When Ru5Rh3 (Pmm2) is calculated with r2SCAN+rVV10, the mass density is 12.56 g/cm^3, the energy above the lowest-energy combination of other phases is 2 meV per atom, the cohesive energy is 6.36 eV/atom and the Fermi-level density of states is 0.91 per eV per atom.